{"compound": "Ga2O3 with an amorphous structure", "system": "O atom (neighbours Ga at 1.81 Å (which has 4 O), Ga at 1.84 Å (4 O), Ga at 2.03 Å (5 O)), quenched sample no. 7, free of defects", "method": "LAK ΔSCF on r2SCAN geometries", "remark": "not checked against measurements; a learned potential made the glass", "core-level O 1s binding-energy shift (relative to its element's mean in the defect-free film) [eV]": 0.47}
{"compound": "bilayer of a-ZrO2 on top of a-Al2O3", "system": "O atom (bonded to 2 Al at 1.72 to 1.76 Å with an angle of 139°; 5.2 Å from the defect's centre; 5.5 Å into the amorphous Al2O3 from the interface) at an O vacancy (charge 0; 3.0 Å into the amorphous Al2O3 from the interface) in a stack", "method": "r2SCAN ΔSCF on HSE06 geometries", "remark": "atoms' shifts narrowly missed their lab check; one small model of the interface", "core-level O 1s binding-energy shift (relative to the same atom without the defect) [eV]": 0.44}
{"compound": "a-In–Ga–Zn–O with cation ratio In:Ga:Zn = 2:1:3", "system": "O atom (neighbours Ga at 1.84 Å (which has 4 O), In at 2.01 Å (4 O), In at 2.31 Å (6 O)), quenched sample no. 6, free of defects", "method": "r2SCAN ΔSCF", "remark": "not checked against measurements; a learned potential made the glass", "core-level O 1s binding-energy shift (relative to its element's mean in the defect-free film) [eV]": 0.12}
{"compound": "a-In–Ga–Zn–O with cation ratio In:Ga:Zn = 2:3:1", "system": "O atom (neighbours Ga at 1.94 Å (which has 4 O), Zn at 2.05 Å (4 O), In at 2.20 Å (6 O), In at 2.22 Å (5 O); 2.48 Å from the defect) at an O vacancy holding one H (charge -1; as H on metal; the missing O was bonded to 1 In and 2 Ga; nearest metals In at 1.8 Å, Ga at 1.8 Å, Ga at 2.4 Å, Zn at 2.8 Å and In at 2.9 Å)", "method": "LAK ΔSCF on r2SCAN geometries", "remark": "not checked against measurements; a learned potential made the glass; metals trap two of the electrons, and in HSE06 such forms are almost never as stable as charge +1; without the cell's charged background, about 0.2 eV higher per unit of positive charge", "core-level O 1s binding-energy shift (relative to its element's mean in the defect-free film) [eV]": -0.66}
{"compound": "HfO2 on GaN(0001)", "system": "O atom (bonded to 1 N at 1.48 Å and 2 Hf at 2.35 to 2.40 Å; 1.5 Å from the defect's centre; 0.4 Å into the amorphous HfO2 from the interface at the N face (000-1) of GaN) at an N dangling bond (backed by three Ga) (charge +1; 0.9 Å into the GaN from the interface at the N face (000-1) of GaN) in a stack", "method": "PBEsol ΔSCF on HSE06 geometries", "remark": "atoms' shifts narrowly missed their lab check; one small model of the interface; the defect has rebonded away from its first site", "core-level O 1s binding-energy shift (relative to the mean line inside the amorphous HfO2 without the defect) [eV]": 1.25, "initial-state part of the O 1s shift (relative to the mean line inside the amorphous HfO2 without the defect) [eV]": 1.39, "final-state (screening) part of the O 1s shift (relative to the mean line inside the amorphous HfO2 without the defect) [eV]": -0.14}
{"compound": "pristine Cu(111)", "system": "O atom (bonded to C and Ge, and to Cu of the surface; O-C 1.43 Å, O-Ge 1.87 Å, O-surface Cu 2.04 Å) of intact adsorbed Ge(OMe)4, adsorbed at an areal density of 1.14/nm²", "method": "RPBE ΔSCF on r2SCAN+rVV10 geometries", "remark": "not checked against measurements; at best metastable, as a reacted form is lower", "core-level O 1s binding-energy shift (relative to O bonded to C and Ge in gaseous Ge(OMe)4, after adding the adsorbate-free surface's work function) [eV]": -2.00}
{"compound": "a-In–Ga–Zn–O with cation ratio In:Ga:Zn = 10:1:1", "system": "O atom (of a hydroxyl; neighbours Zn at 2.05 Å (which has 5 O), In at 2.26 Å (6 O), In at 2.27 Å (6 O); H at 0.968 Å; 0.97 Å from the defect) at interstitial H (charge +1; as a hydroxyl; nearest metals Zn at 2.5 Å, In at 2.7 Å, In at 2.8 Å, In at 2.8 Å and In at 3.4 Å)", "method": "LAK ΔSCF on r2SCAN geometries", "remark": "a learned potential made the glass; without the cell's charged background, about 0.2 eV higher per unit of positive charge", "core-level O 1s binding-energy shift (relative to its element's mean in the defect-free film) [eV]": 1.95}
{"compound": "bilayer of a-ZrO2 on top of a-SiO2", "system": "O atom (bonded to 1 H at 0.96 Å and 3 Zr at 2.24 to 2.50 Å; bonded to the added H; 1.8 Å into the amorphous ZrO2 from the interface) at interstitial H (charge +1; 0.9 Å into the amorphous ZrO2 from the interface) in a stack", "method": "HSE06 ΔSCF", "remark": "atoms' shifts narrowly missed their lab check; one small model of the interface; includes a wider rearrangement of the stack", "core-level O 1s binding-energy shift (relative to the same atom without the defect) [eV]": 1.99}